β-Si₃N₄(0001) (clean, reconstructed surface), one impact of a neutral 35 eV Ar atom, incident along the normal, aimed at a point 0.1 Å from the middle of the widest gap between the top atoms, on a line that passes 0.24 Å from N 1.7 Å below the top and 1.54 Å from Si 1.9 Å below the top, slab at 0 K, depths below the host's highest atom, negative above it / r²SCAN molecular dynamics (remark: one trajectory, not a mean) / ΔPE at 1 fs: -0.02 eV / ΔPE at 6 fs: 0.29 eV / ΔPE at 11.1 fs: 2.62 eV / ΔPE at 16.6 fs: 11.15 eV / ΔPE at 17.9 fs: 12.70 eV / ΔPE at 25.7 fs: 15.35 eV
initially bare Al(111), then modified (added O: 1.2 per nm²), recoil ejection of AlO from the surface, kick along the outward normal to the group AlO as a whole with ligands that it shared with its neighbours, which has 9 Al-Al and 2 O-Al bonds to the surface and whose Al lies 0.76 Å below the highest atom, 0.83 nm² cell at 0 K, one trajectory after a recoil of 11.1 eV / r²SCAN molecular dynamics / ΔPE at 7.67 fs: 0.85 eV / ΔPE at 15.41 fs: 2.13 eV / ΔPE at 23.23 fs: 3.07 eV / ΔPE at 32.59 fs: 3.95 eV / ΔPE at 42.27 fs: 4.55 eV / ΔPE at 53.71 fs: 5.27 eV
Ru(0001), with a full layer of H in fcc hollows, recoil ejection of RuH from the surface, kick along the outward normal to the group RuH as a whole with ligands that it shared with its neighbours, which has 9 Ru-Ru, 2 Ru-H and 2 H-Ru bonds to the surface and whose Ru lies 1.04 Å below the highest atom, 1.01 nm² cell at 0 K, one trajectory after a recoil of 8.631 eV / r²SCAN molecular dynamics / ΔPE at 13.99 fs: 1.03 eV / ΔPE at 27.19 fs: 2.16 eV / ΔPE at 42.59 fs: 3.30 eV / ΔPE at 59.77 fs: 4.46 eV / ΔPE at 79.57 fs: 5.90 eV / ΔPE at 105.97 fs: 7.11 eV
hydroxylated monoclinic HfO2(001), with 7.6 bridging OH per nm², then modified (OH replaced by Br: 0.9 per nm²), recoil ejection of Br from the surface, kick along the outward normal to the Br atom, which has 1 Br-Hf bond to the surface and is outermost, 1.06 nm² cell at 0 K, one trajectory after a recoil of 5.766 eV / r²SCAN molecular dynamics / ΔPE at 14.8 fs: 0.42 eV / ΔPE at 28.3 fs: 1.00 eV / ΔPE at 43.3 fs: 1.60 eV / ΔPE at 59.8 fs: 2.13 eV / ΔPE at 77.8 fs: 2.58 eV
Si0.5Ge0.5(100)-(2×1), with one H on each dimer atom, then modified (added O: 6.5 per nm²), recoil ejection of SiO from the surface, kick along the outward normal to the group SiO as a whole with ligands that it shared with its neighbours, which has 2 Si-Si, 1 Si-Ge and 1 O-Si bonds to the surface and whose Si lies 3.56 Å below the highest atom, 1.22 nm² cell at 0 K, one trajectory after a recoil of 11.18 eV / r²SCAN molecular dynamics / ΔPE at 88.03 fs: 7.08 eV / ΔPE at 106.03 fs: 7.44 eV / ΔPE at 125.53 fs: 8.00 eV / ΔPE at 148.03 fs: 8.35 eV / ΔPE at 172.03 fs: 8.47 eV
Si(111) surface terminated by one H per top-layer Si, after replacement of 7.8 per nm² of the H by F, one impact of a neutral 50 eV Ar atom, incident along the normal, on a line that passes 1.72 Å from F 1.6 Å above the top and 1.72 Å from Si at the top, slab at 0 K, depths below the host's highest atom, negative above it / r²SCAN molecular dynamics (remark: one trajectory, not a mean) / ΔPE at 27.7 fs: 23.44 eV / ΔPE at 28.7 fs: 24.59 eV / ΔPE at 115.2 fs: 34.70 eV / ΔPE at 212.3 fs: 28.68 eV / ΔPE at 338.3 fs: 25.89 eV / ΔPE at 506.3 fs: 23.28 eV
TiN(111), with a full layer of O in the places of the next N, one impact of a neutral 25 eV Ar atom, incident along the normal, on a line that passes 0.46 Å from O 0.9 Å above the top and 1.34 Å from Ti at the top, slab at 0 K, depths below the host's highest atom, negative above it / r²SCAN molecular dynamics (remark: one trajectory, not a mean) / ΔPE at 210.9 fs: 8.50 eV / ΔPE at 253 fs: 9.02 eV
bare MgO(100), one impact of a neutral 15 eV Ar atom, incident along the normal, aimed at a point 0.1 Å from the highest Mg atom, on a line that passes 0.10 Å from Mg at the top and 0.09 Å from O 2.1 Å below the top, slab at 0 K, depths below the host's highest atom, negative above it / r²SCAN molecular dynamics (remark: the total energy wasn't well conserved; one trajectory, not a mean) / ΔPE at 97 fs: 6.39 eV / ΔPE at 115 fs: 5.51 eV / ΔPE at 130 fs: 5.66 eV / ΔPE at 145 fs: 5.05 eV / ΔPE at 187 fs: 6.12 eV